Calculated properties

When LiZnP (F-43m) is measured, the band gap is 2.04 eV (half-Heusler). With GGA-PBEsol, we obtain for Nowotny–Juza LiZnP a calculated band gap of 1.21 eV.